Q: What does ωB97M-V//ωB97X-D3(BJ) give for dissociative electron attachment to gas-phase SbCl$_{2}$(NiPr$_{2}$) yielding SbCl(NiPr$_{2}$)⁻ + Cl (remark: not checked against measurements)?
A: The thermodynamic energy threshold E$_{thr}$ at 0 K is 1.91 eV.

Task: estimate the CCSD(T)//ωB97X-D3(BJ) result for the gas-phase dissociative electron attachment e⁻ + YEt2(NH2) → YEt2⁻ (rearranged) + NH2 (remark: not checked against measurements).
Answer: thermodynamic energy threshold E$_{thr}$ at 0 K 3.29 eV

Task: estimate the r2SCAN-D4//ωB97X-D3(BJ) result for the gas-phase dissociative electron attachment e⁻ + YEt2(NH2) → YEt(NH2) + C2H5⁻ (remark: not checked against measurements).
Answer: thermodynamic energy threshold E$_{thr}$ at 0 K 2.98 eV

Q: What does CCSD(T)//ωB97X-D3(BJ) give for the gas-phase dissociative electron attachment e⁻ + WOF4(AsH3) → WOF3(AsH3)⁻ + F (remark: not checked against measurements; some of this molecule's thresholds have a large triples correction; a ground state's spin is unsure)?
A: The thermodynamic energy threshold E$_{thr}$ at 0 K is 3.86 eV.

Q: What does ωB97M-V//ωB97X-D3(BJ) give for dissociative electron attachment to gas-phase MgH(NiPr$_{2}$) yielding Mg(NiPr$_{2}$)⁻ + H (remark: not checked against measurements)?
A: The thermodynamic energy threshold E$_{thr}$ at 0 K is 2.09 eV.

Q: What does B2GP-PLYP-D3(BJ)//ωB97X-D3(BJ) give for the gas-phase ion-pair formation e⁻ + LaH(NMe2)2 → La(NMe2)2⁺ + H⁻ + e⁻ (remark: not checked against measurements)?
A: The thermodynamic energy threshold E$_{thr}$ at 0 K is 6.89 eV.

Task: estimate the CCSD(T)//ωB97X-D3(BJ) result for the gas-phase dissociative electron attachment e⁻ + ZnMe(SiMe3) → Zn(SiMe3) + CH3⁻ (remark: not checked against measurements).
Answer: thermodynamic energy threshold E$_{thr}$ at 0 K 2.99 eV

Q: What does ωB97M-V//ωB97X-D3(BJ) give for the gas-phase dissociative electron attachment e⁻ + SbMe2(NHtBu) → SbMe2 + NHtBu⁻ (remark: not checked against measurements)?
A: The thermodynamic energy threshold E$_{thr}$ at 0 K is 1.81 eV.

Q: What does PBE0-D3(BJ)//ωB97X-D3(BJ) give for the gas-phase dissociative electron attachment e⁻ + TeMe(OtBu) → Te(OtBu)⁻ + CH3 (remark: not checked against measurements)?
A: The thermodynamic energy threshold E$_{thr}$ at 0 K is 0.43 eV.

Q: What does B2GP-PLYP-D3(BJ)//ωB97X-D3(BJ) give for the gas-phase dissociative ionization e⁻ + La(NHMe)3 → La(NHMe)2 + NHMe⁺ (rearranged) + 2 e⁻ (remark: not checked against measurements)?
A: The thermodynamic energy threshold E$_{thr}$ at 0 K is 9.63 eV.

Q: What does r2SCAN-D4//ωB97X-D3(BJ) give for the gas-phase ion-pair formation e⁻ + Cu(acac)(py) → Cu(acac)⁻ + pyridine⁺ + e⁻ (acac: acetylacetonato, py: pyridine) (remark: not checked against measurements)?
A: The thermodynamic energy threshold E$_{thr}$ at 0 K is 9.86 eV.

Q: What does PBE0-D3(BJ)//ωB97X-D3(BJ) give for the gas-phase dissociative ionization e⁻ + Si(NMe2) → Si + NMe2⁺ (rearranged) + 2 e⁻ (remark: not checked against measurements)?
A: The thermodynamic energy threshold E$_{thr}$ at 0 K is 9.75 eV.

Task: estimate the PBE0-D3(BJ)//ωB97X-D3(BJ) result for the gas-phase dissociative electron attachment e⁻ + Co(acac)(CO) → Co(acac)⁻ + CO (acac: acetylacetonato) (remark: not checked against measurements).
Answer: thermodynamic energy threshold E$_{thr}$ at 0 K 1.49 eV

Q: What does B2GP-PLYP-D3(BJ)//ωB97X-D3(BJ) give for the gas-phase ion-pair formation e⁻ + Ni(dmae)2 → Ni(dmae)⁻ + dmae⁺ (rearranged) + e⁻ (dmae: 2-dimethylaminoethoxo) (remark: not checked against measurements; a ground state's spin is unsure; an electronic state is unsure)?
A: The thermodynamic energy threshold E$_{thr}$ at 0 K is 9.37 eV.

Q: What does ωB97M-V//ωB97X-D3(BJ) give for the gas-phase ion-pair formation e⁻ + La(NH2)(NMe2)2 → La(NH2)(NMe2)⁺ + NMe2⁻ + e⁻ (remark: not checked against measurements)?
A: The thermodynamic energy threshold E$_{thr}$ at 0 K is 7.67 eV.

Q: What does B2GP-PLYP-D3(BJ)//ωB97X-D3(BJ) give for the gas-phase dissociative ionization e⁻ + LaEt2(OH) → LaEt2 + OH⁺ + 2 e⁻ (remark: not checked against measurements)?
A: The thermodynamic energy threshold E$_{thr}$ at 0 K is 18.29 eV.

Task: estimate the r2SCAN-D4//ωB97X-D3(BJ) result for the gas-phase dissociative ionization e⁻ + SbCl2(NHtBu) → SbCl(NHtBu)⁺ + Cl + 2 e⁻ (remark: not checked against measurements).
Answer: thermodynamic energy threshold E$_{thr}$ at 0 K 10.23 eV

Q: What does r2SCAN-D4//ωB97X-D3(BJ) give for the gas-phase dissociative electron ionization AsCl$_{2}$(hmds) + e⁻ → AsCl$_{2}$⁺ + hmds + 2 e⁻ (hmds: bis(trimethylsilyl)amido) (remark: not checked against measurements)?
A: The thermodynamic energy threshold E$_{thr}$ at 0 K is 11.60 eV.

Task: estimate the PBE0-D3(BJ)//ωB97X-D3(BJ) result for the gas-phase dissociative electron attachment e⁻ + Ni(OH)(dmap) → Ni(OH) + dmap⁻ (dmap: 1-dimethylamino-2-propoxo) (remark: not checked against measurements).
Answer: thermodynamic energy threshold E$_{thr}$ at 0 K 2.70 eV

Q: What does ωB97M-V//ωB97X-D3(BJ) give for the gas-phase ion-pair formation e⁻ + NMe2Pr → nPr⁻ + NMe2⁺ (rearranged) + e⁻ (parent molecule: N,N-dimethylpropylamine) (remark: not checked against measurements)?
A: The thermodynamic energy threshold E$_{thr}$ at 0 K is 9.10 eV.